First-principles data

According to ωB97M-V//ωB97X-D3(BJ), the MoClBr2⁺ + Cl + 2e⁻ channel in electron ionization of gaseous MoCl2Br2 (remark: not checked against measurements) has a thermochemical threshold energy at 0 K of 12.24 eV.